Simulation summary

We ran LAK on r²SCAN geometries on an O atom (bonded to 2 In and 2 Ga; 3.29 Å from the defect) at an O vacancy holding one H (charge +1; as H on metal; the missing O was bonded to 1 In, 1 Ga and 2 Zn; nearest metals Zn at 1.9 Å, Zn at 1.9 Å, In at 2.2 Å, Ga at 2.5 Å and Ga at 3.6 Å) in amorphous oxide with a metal composition of In:Ga:Zn = 1:4:1 (remark: such values missed their lab check; a learned potential made the glass) and found that its ¹⁷O quadrupolar coupling constant C_Q is -2.43 MHz.
We ran LAK on r²SCAN geometries on an O atom (bonded to 3 In; 3.58 Å from the defect) at an O vacancy holding one H (charge -1; as H on metal; the missing O was bonded to 3 In and 1 Zn; nearest metals Zn at 1.7 Å, In at 1.9 Å, In at 2.0 Å, In at 2.4 Å and Ga at 3.7 Å) in amorphous oxide with a metal composition of In:Ga:Zn = 2:1:1 (remark: such values missed their lab check; a learned potential made the glass; it may ionize in a larger cell; metals trap two of the electrons, and in HSE06 such forms are almost never as stable as charge +1) and found that its ¹⁷O quadrupolar coupling constant C_Q is 3.28 MHz.
We ran DFT (r2SCAN) on an O atom (bonded to 1 Ga and 3 Zn; 3.91 Å from the defect) at interstitial H (charge +1; as a hydroxyl; nearest metals Zn at 2.3 Å, Ga at 2.4 Å, Zn at 2.5 Å, Ga at 2.7 Å and Ga at 3.2 Å) in amorphous ternary oxide containing gallium and zinc in a mole ratio of 2 to 1 (remark: such values missed their lab check; a learned potential made the glass; includes a lasting rearrangement of the glass) and found that its ¹⁷O quadrupolar coupling constant C_Q is 1.77 MHz and its electric-field-gradient (EFG) asymmetry η is 0.76.
We ran DFT (r2SCAN) on an O atom (bonded to 1 Ga and 3 Zn; 3.57 Å from the defect) at an O vacancy with one H 3.6 Å away (charge -1; as H on metal; the missing O was bonded to 4 Zn; the metals nearest to the vacant site are Zn at 1.6 Å, In at 1.6 Å, Zn at 1.9 Å, Zn at 3.3 Å and Zn at 3.5 Å) in amorphous In-Ga-Zn oxide (In:Ga:Zn = 1:3:6) (remark: such values missed their lab check; a learned potential made the glass; metals trap two of the electrons, and in HSE06 such forms are almost never as stable as charge +1) and found that its ¹⁷O quadrupolar coupling constant C_Q is 1.85 MHz and its electric-field-gradient (EFG) asymmetry η is 0.53.
We ran HSE06 on r²SCAN geometries on an O atom (bonded to 2 In and 2 Ga; 2.58 Å from the defect) at an O vacancy (charge 0; the missing O was bonded to 3 In and 1 Ga; nearest metals In at 1.8 Å, In at 2.0 Å, Ga at 2.1 Å, In at 2.7 Å and Ga at 3.7 Å) in amorphous ternary oxide containing indium and gallium in a mole ratio of 3 to 1 (remark: such values missed their lab check; a learned potential made the glass; it may ionize in a larger cell) and found that its ¹⁷O quadrupolar coupling constant C_Q is 3.07 MHz.
When an O atom (bonded to 1 Ga and 2 Zn; 3.29 Å from the defect) at an O vacancy holding one H (charge -1; as H on metal; the missing O was bonded to 4 Zn; nearest metals Zn at 1.7 Å, Zn at 2.0 Å, Zn at 2.3 Å, Zn at 2.7 Å and Zn at 3.3 Å) in amorphous Ga-Zn oxide (Ga:Zn = 1:2) is calculated with HSE06 on r²SCAN geometries (remark: such values missed their lab check; a learned potential made the glass; it may ionize in a larger cell; metals trap two of the electrons, and in HSE06 such forms are almost never as stable as charge +1; includes a lasting rearrangement of the glass), the ¹⁷O quadrupolar coupling constant C_Q is 5.19 MHz.
When an O atom (bonded to 2 Ga and 1 Zn; 1.60 Å from the defect) at interstitial H (charge +1; as a hydroxyl; nearest metals Ga at 2.4 Å, Ga at 2.5 Å, Ga at 2.5 Å, Zn at 3.0 Å and Ga at 3.1 Å) in amorphous ternary oxide containing gallium and zinc in a mole ratio of 5 to 1 is calculated with HSE06 on r²SCAN geometries (remark: such values missed their lab check; a learned potential made the glass), the ¹⁷O quadrupolar coupling constant C_Q is 2.67 MHz.
We ran HSE06 on r²SCAN geometries on an O atom (bonded to 1 In, 1 Ga and 1 Zn; 2.97 Å from the defect) at an O vacancy holding one H (charge -1; as H on metal; the missing O was bonded to 4 In; nearest metals In at 2.2 Å, In at 2.3 Å, In at 2.5 Å, In at 2.6 Å and Ga at 3.5 Å) in amorphous In-Ga-Zn oxide (In:Ga:Zn = 3:1:1) (remark: such values missed their lab check; a learned potential made the glass; it may ionize in a larger cell; metals trap two of the electrons, and in HSE06 such forms are almost never as stable as charge +1) and found that its ¹⁷O quadrupolar coupling constant C_Q is 6.44 MHz.